Crystal	Space group	Case	Method	Atomic volume [Å³ per atom]
AlB₇P₈	P6̄m2, No. 187	P = 4 GPa	PBE+D3(BJ)	14.6
InGa2AlP4	Pm	-	PBE	22.2
Al₈As₇Sb	Pmm2, No. 25	-	GFN1-xTB (tight binding)	22.1
In4BSb5	R3m	-	vdW-DF	35.3
Pr₂YFe₁₃C₂	P6/mmm, No. 191	-	PBE	13.6
Ag₂PbSi	P6₃/mmc, No. 194	-	PBEsol	21.5
ScB2N3	P3m1	-	rev-vdW-DF2	9.2
Li₂TlBiCl₆	Fm3̄m, No. 225	-	PBEsol	35.0